Calculated properties

Within r2SCAN, a boron interstitial (B$_{\mathrm{i}}$) in pyrochlore Gd$_2$Ru$_2$O$_7$ is found to have a binding energy of an extra boron atom to the host lattice of 0.31 eV, a lattice volume expansion due to a single boron interstitial of 15.8 Å^3 and a change in total magnetic moment of the cell on adding one B atom of 0.99 μ_B.
A boron interstitial (B$_{\mathrm{i}}$) in rock-salt CdS was studied in r2SCAN (remark: may include the filling of a band), where its binding energy of an extra boron atom to the host lattice equals -2.78 eV.
Within r2SCAN, interstitial B in Hf2NbC2 (space group C2/c) is found to have a binding energy of an extra boron atom to the host lattice of 1.37 eV, a lattice volume expansion due to a single boron interstitial of 2.6 Å^3 and a change in total magnetic moment of the cell on adding one B atom of 0.00 μ_B.
A boron interstitial (B$_{\mathrm{i}}$) in Pd$_8$Cu$_2$In (space group C2/m) was studied in r2SCAN, where its binding energy of an extra boron atom to the host lattice equals 0.79 eV, its lattice volume expansion due to a single boron interstitial equals 9.3 Å^3 and its change in total magnetic moment of the cell on adding one B atom equals 0.00 μ_B.
Within r2SCAN, interstitial B in Mo2C (space group Pbcn) is found to have a binding energy of an extra boron atom to the host lattice of -0.65 eV, a lattice volume expansion due to a single boron interstitial of 6.3 Å^3 and a change in total magnetic moment of the cell on adding one B atom of 0.00 μ_B.
Interstitial B in ScSi3 (space group Cmcm) was studied in r2SCAN (remark: with one Si atom pushed out of its site, with the framework broken), where its binding energy of an extra boron atom to the host lattice equals 0.19 eV.
Within r2SCAN, a boron interstitial (B$_{\mathrm{i}}$) in TaV$_2$C$_2$ (space group R-3m) (remark: with one C atom pushed out of its site) is found to have a binding energy of an extra boron atom to the host lattice of 0.58 eV and a lattice volume expansion due to a single boron interstitial of 3.6 Å^3.
Within r2SCAN, interstitial B in Ca3Ga2Sn2 (space group Immm) is found to have a binding energy of an extra boron atom to the host lattice of -1.92 eV, a lattice volume expansion due to a single boron interstitial of 6.1 Å^3 and a change in total magnetic moment of the cell on adding one B atom of 0.98 μ_B.
A boron interstitial (B$_{\mathrm{i}}$) in CuGe$_{64}$ (space group R-3m) was studied in r2SCAN (remark: with the framework broken), where its binding energy of an extra boron atom to the host lattice equals -2.81 eV.
A boron interstitial (B$_{\mathrm{i}}$) in alpha-Nb$_2$C (space group Pnma) was studied in r2SCAN, where its binding energy of an extra boron atom to the host lattice equals 0.50 eV, its lattice volume expansion due to a single boron interstitial equals 5.8 Å^3 and its change in total magnetic moment of the cell on adding one B atom equals 0.00 μ_B.
Within r2SCAN, a boron interstitial (B$_{\mathrm{i}}$) in Fe$_7$Ni$_3$ (space group C2/m) is found to have a binding energy of an extra boron atom to the host lattice of -0.51 eV, a lattice volume expansion due to a single boron interstitial of 7.7 Å^3 and a change in total magnetic moment of the cell on adding one B atom of -1.87 μ_B.
Within r2SCAN, interstitial B in Hf3Si (space group P42/n) is found to have a binding energy of an extra boron atom to the host lattice of 0.14 eV, a lattice volume expansion due to a single boron interstitial of 6.0 Å^3 and a change in total magnetic moment of the cell on adding one B atom of 0.00 μ_B.